Simulation summary

| formula | symmetry | theory | states at Fermi level with spin-orbit coupling [per eV per atom] |
|---|---|---|---|
| LaMg2SnSi | I4mm | r²SCAN | 0.49 |
| TlRu2O8 | C2/m | r²SCAN | 0.60 |